First-principles data

Ir3MgSi7 in No. 167 was studied in r²SCAN, where its elastic constant (C11) equals 311 GPa, its elastic constant (C12) equals 120 GPa, its elastic constant (C13) equals 118 GPa, its elastic constant (C33) equals 315 GPa, its elastic constant (C44) equals 80.4 GPa and its elastic constant (C14) equals -8.4 GPa.

Within r²SCAN+rVV10, Rb6At2Cl3 in No. 12 is found to have a formation energy of -1.7 eV per atom.

Within r²SCAN, Ru2Mn in No. 63 is found to have an electrons per atom (filled shells, Mn 3d) of 5.6, a band centre from the Fermi level (filled shells, Mn 3d) of -2.73 eV, an electrons per atom (filled shells, Ru 4d) of 7.3 and a band centre from the Fermi level (filled shells, Ru 4d) of -2.93 eV.

Ta6CN in No. 163 was studied in r²SCAN, where its calculated band gap with spin-orbit coupling equals 0.00 eV.